DFT results

Crystal  Space group  Method  HSE06 minimum direct gap deformation potential dE_g^dir/d ln V [eV]
Ba3SbF4  P4/mmm  HSE06 under pressure (with r²SCAN+rVV10's cells and pressures)  -1.31